the neutral complex [CrO2(C4H5O6)(OH)] in water (tetrahedral, singlet, ligand bound by 1 alcohol O, protonated at alcohol O and carboxyl O ×2; ligand, in any protonation state: L-tartrate) was studied in ωB97M-V/SMD//B3LYP-D4 with no outer waters, where its intrinsic atomic orbital partial charge on chromium equals 1.47 e, its IAO-based charge of coordinated L-(+)-tartrate equals -0.28 e, its IAO partial charge of the OH ligand equals -0.29 e, its mean IAO charge per oxido ligand equals -0.45 e and its q_IAO(most positive H) equals 0.440 e.